DFT results

r2SCAN+rVV10 predicts that the reaction O-H* + RuO4 → O-RuO3(OH)* on amorphous Ta₂O₅ surface with an OH density of 4.7 nm⁻² (supercell area of 1.27 nm²) (remark: one patch of a glass that a learned potential made; the slab has a lower form) has a length of the new H-O bond in the product of 0.97 Å and a length of the new Ru-O bond in the product of 1.98 Å.
RPBE ΔSCF on r2SCAN+rVV10 geometries predicts that a C atom (bonded to H and 2 C) of intact adsorbed acetylacetone (enol) on bare TiN(100) surface (coverage = 0.86/nm2) (remark: not checked against measurements) has a core-level C 1s binding-energy shift (relative to C bonded to H and 2 C in gaseous Hacac, after adding the adsorbate-free surface's work function) of -2.97 eV.
ωB97X-D3(BJ) gives gaseous VCl3(SMe)⁺ (singlet, cation of: trichloro(methanethiolato)vanadium) a zero-point energy of 1.214 eV.
HSE06 predicts that the complex formed by arsenic at a substitutional site and boron at a substitutional site in alpha-Ge (lowest-energy configuration for each charge state) has a change in formation energy at a hydrostatic volume change of -1.5% (charge 0) of -154 meV, a change in formation energy at a hydrostatic volume change of +1.5% (charge 0) of 148 meV, a change in formation energy at -2% biaxial strain in the (001) plane in the most favourable orientation (charge 0) of -273 meV, a change in formation energy at +2% biaxial strain in the (001) plane in the most favourable orientation (charge 0) of 252 meV, a change in formation energy at -1% strain under uniaxial stress along [110] in the most favourable orientation (charge 0) of -66 meV and a change in formation energy at +1% strain under uniaxial stress along [110] in the most favourable orientation (charge 0) of 62 meV.
r2SCAN-D4//ωB97X-D3(BJ) gives gaseous TiF (name: titanium monofluoride) a vertical ionization energy of 7.19 eV.
ωB97M-V/SMD//B3LYP-D4 gives the aqueous cleavage of the Al-O bond of Al(OH)2(H2O)-OSi(OH)3 (a cluster model of a silicate of Al) by oxalic acid (3 further explicit waters, etchant at 1 mol/L, a path on which the metal first binds the new group) (remark: this method missed its lab check; the metal has fewer neighbors than in many solids, so may react far more easily than its film; the metal may hold too few waters; ωB97M-V's barriers on metals are below measured ones; forms with a further bridge, which can be much lower, were left out) a gas-phase electronic part of the Gibbs energy barrier at 25 °C of 147.3 kJ/mol, a continuum solvation part of the Gibbs energy barrier at 25 °C of -84.5 kJ/mol, a zero-point part of the Gibbs energy barrier at 25 °C of -4.9 kJ/mol, a thermal enthalpy part of the Gibbs energy barrier at 25 °C of -0.6 kJ/mol and an entropic (-TΔS) part of the Gibbs energy barrier at 25 °C of -0.4 kJ/mol.
ωB97M-V//r2SCAN+rVV10 gives acetic acid adsorbed on bare monoclinic WO3(001) (coverage 0.92 per nm², intact) an adsorption energy (negative if bound) of -1.40 eV.
optB88-vdW on rev-vdW-DF2 geometries gives an ordered monolayer of the thiol C8H18S (R-SH → RS* + ½ H2, R = octyl) on (0001) face of bare ruthenium (remark: this kind of calculation missed its lab check) a packing density with the lowest energy per molecule (out of 3.97, 4.54 and 5.29) of 4.54 molecules/nm².